[HSE06 ΔSCF on r²SCAN+rVV10 geometries] α-cristobalite SiO2 (101) with a trimethylsiloxy grafting density of 2.4 nm⁻² and a surface OH density of 2.4 nm⁻², Ta atom (bonded to 5 F, and to O of the surface) of intact adsorbed TaF5, surface coverage 0.61 nm⁻² (remark: not checked against measurements; one of several forms of this termination; less sure, as electrons probably drifted into a level that the hole pulls down; less sure for a transition metal in a compound): Ta 4f7/2 XPS peak shift in binding energy, referenced to Ta with 5 bonded F neighbours in TaF5 vapour = -2.18 eV
[PBEsol ΔSCF on r²SCAN+rVV10 geometries] distorted cubic TaN(100) without adsorbates, surface Ta atom (bonded to 5 N, and to Cl of the adsorbate; 0.5 Å below the adsorbate-free surface's top heavy atom; one of 3 alike) beside reacted PCl3 (split into P (on N and Ta) and 3 × Cl (on Ta)), surface coverage 0.65 nm⁻² (remark: its lab check passed, but had no case like this; the thin slab distorts; the surface is metastable, as it has a lower form; the slab is probably too thin, so it may be 0.4 eV off; other products may be lower): Ta 4f7/2 core-level shift with respect to the substrate line = 0.04 eV
[PBEsol ΔSCF on r²SCAN+rVV10 geometries] non-crystalline Ta2O5 carrying 4.7 OH per nm² of surface, Ta atom (in C6H18N3Ta; bonded to 3 N, and to 2 O of the surface) of the adsorbed product of the step O-H* + O-Ta(NMe2)4* → (O)2Ta(NMe2)3* + HNMe2 (earlier: Ta(NMe2)5 binds at O-H and loses NMe2 as HNMe2), surface coverage 0.79 nm⁻² (remark: its lab check passed, but had no case like this; one small patch, and a learned potential made the glass; the surface is metastable, as it has a lower form; the product may have lower forms; less sure for a transition metal in a compound): Ta 4f7/2 core-level shift with respect to the substrate line = -0.74 eV